| formula | space group | system | method | remark | result | lab value |
|---|---|---|---|---|---|---|
| C15 YIr₂ | Fd3̄m | -1.5% biaxial strain in the (001) plane, other dimensions held | LDA (VWN) | - | calculated band gap Eg 0.0 eV | unstrained YIr2 (Fd-3m): band gap 0 eV (a metal, no gap) |
| lutetium tantalate | P4̄m2 | - | PBEsol | - | calculated band gap Eg 2.1 eV | - |
| KCo₂Ga₉ | P6/mmm | - | MACE-MPA-0 (machine-learned potential) | - | C44 34.29 GPa; Hill-averaged Poisson ratio 0.283; polycrystalline longitudinal sound velocity 4.028 km/s; transverse sound velocity vt of the polycrystalline aggregate 2.217 km/s; ΘD (elastic) 280.5 K | - |
| MoW2Se6 | - | sheet | PBEsol | - | E_vac − E_VBM 5.2 eV | - |
| ordered Si₀.₂₅Ge₀.₇₅O₂ | C2 | -1% uniaxial strain along [010] | r2SCAN | - | calculated min. direct gap 4.481 eV | - |
| magnesium oxide | - | +0.8% biaxial strain in the (001) plane | LDA | - | CBM effective mass 0.35 m_e | - |
| LiCu₄PBi₂ | P4/mmm | - | PBEsol+D3 | doubtful: it includes the strain energy of another functional's geometry | E_f 0.1 eV per atom | - |
| MgCdGa₄O₈ | F4̄3m | - | MACE-MPA-0 (machine-learned potential) | - | polycrystalline longitudinal sound velocity 6.466 km/s; transverse sound velocity vt of the polycrystalline aggregate 3.307 km/s; ΘD (elastic) 490.9 K | - |